Calculated properties

hafnium silicon telluride(100) slab (space group P4/nmm), 5.5 Å film by PBE → mean nearest-neighbour distance 2.703 Å, film thickness measured between the outermost atomic centers 4.421 Å, minimum nearest-neighbour distance 2.501 Å
InAlP₂ (space group P3m1), neutral aluminum vacancy, 36-atom cell by PBEsol (remark: doubtful) → total magnetization of the cell 0.478 Bohr magnetons, largest atomic spin magnetic moment 0.056 Bohr magnetons
beta-GaS (space group P63/mmc), Hg substituting for Ga, 25% Hg by r²SCAN+D3(BJ) (remark: doubtful) → total magnetization of the cell 0.203 Bohr magnetons, largest atomic spin magnetic moment 0.136 Bohr magnetons
hexagonal-diamond germanium(0001) slab (space group P6₃/mmc), 10.0 Å film, hydrogen-capped by HSE06 → valence band maximum below the vacuum level 4.73 eV
carbon, substitutional phosphorus in a sheet, 1 in 32 by PBE (remark: doubtful: it includes the strain energy of another functional's geometry) → substitutional energy 2.97 eV
GeSiCSn(112̄0) slab (space group R3m), 5.6 Å film by WC → work function φ 4.75 eV
hafnium titanate (space group Pc) by TPSS → calculated largest E_g near the Fermi energy 3.252 eV, calculated ε(lowest unoccupied) − ε(highest occupied) 3.252 eV; vs lab value: HfTiO4 (orthorhombic, Pbcn): optical gap = 3.42 eV (nanostructure, nanocrystalline sputtered film, allowed indirect transition, optical transmission)
Sn₃Si (space group P4̄m2) by GFN1-xTB (tight binding) → cell volume per atom 30.6 Å³ per atom